{"compound": "As3PSn2Zn2", "space_group": "C2, monoclinic", "system": "O incorporated on the P sublattice, at the chemical potential limit most favorable to the defect", "method": "r2SCAN+rVV10 with HSE06 band edges", "remark": "further charges may be stable", "E_form (EF at midgap) [eV]": 2.04}
{"compound": "NiSeO4 (nickel selenate)", "space_group": "Cmcm, orthorhombic", "system": "(110) surface, terminated by O over Se and 2 O", "method": "r2SCAN+U", "surface energy [J/m^2]": 0.89}
{"compound": "Ba3CaO9Sb2(100) surface", "space_group": "C2/c, monoclinic", "system": "terminated by 2 O over O", "method": "r2SCAN", "surface energy [J/m^2]": 1.15}
{"compound": "SnGeO4", "space_group": "Cmmm", "system": "Ge on Sn's site", "method": "r2SCAN with HSE06 band edges", "unpaired-spin count for q = +1": 1, "unpaired-spin count for q = 0": 0.00}
{"compound": "Ti3VC3", "space_group": "Cmcm", "system": "(010) surface, ending in Ti over Ti2C3", "method": "r2SCAN", "direction-averaged surface stress (tensile positive) [N/m]": 3.0}
{"compound": "monoclinic zirconium oxide", "system": "Si incorporated on the Zr sublattice neighboring Y incorporated on the Zr sublattice", "method": "r2SCAN", "remark": "some electrons of Si_Zr–Y_Zr(-3) may be the host's own", "(-/3-) transition level above the valence band [eV]": 4.33}
{"compound": "B2Be2CaFKO6(11-20) surface", "space_group": "P-31c, trigonal", "system": "terminated by O over O and O, from the bulk band edges", "method": "r2SCAN", "electron affinity χ [eV]": 1.90}
{"compound": "NiPd2(101) surface", "space_group": "I4/mmm, tetragonal", "system": "terminated by a half layer of Ni over Pd", "method": "r2SCAN", "m_loc of the uppermost Ni sites [μB]": 1.19, "m_loc of the uppermost Pd sites [μB]": 0.32}
{"compound": "AgCdCuS4Si", "space_group": "I-4, tetragonal", "system": "P incorporated on the Si sublattice, at the chemical potential limit most favorable to the defect", "method": "r2SCAN with HSE06 band edges", "remark": "further charges may be stable", "E_f(q = +1, EF = E_VBM) [eV]": -0.34, "E_f(q = 0, EF = E_VBM) [eV]": 1.54, "E_f(q = -1, EF = E_VBM) [eV]": 3.40}
{"compound": "Au4GaSi3Sr2(001) surface", "space_group": "P-4m2, tetragonal", "system": "terminated by a half layer of Au over Sr", "method": "r2SCAN", "workfunction [eV]": 3.41}
{"compound": "(Ag0.1Cu0.9)2ZnSnS4", "space_group": "I-42m, tetragonal", "system": "random-alloy phase", "method": "HSE06", "calculated band-gap energy [eV]": 1.14}
{"compound": "c-boron arsenide", "system": "Be incorporated on the B sublattice neighboring Si incorporated on the As sublattice", "method": "HSE06", "binding energy Eb (energy released on pairing) for (Be_{B}-Si_{As})^{0} from Be_{B}^{-} + Si_{As}^{-} + 2 h⁺ [eV]": 0.08, "binding energy Eb (energy released on pairing) for (Be_{B}-Si_{As})^{-} from Be_{B}^{-} + Si_{As}^{-} + h⁺ [eV]": -0.20, "binding energy Eb (energy released on pairing) for (Be_{B}-Si_{As})^{2-} from Be_{B}^{-} + Si_{As}^{-} [eV]": -1.20}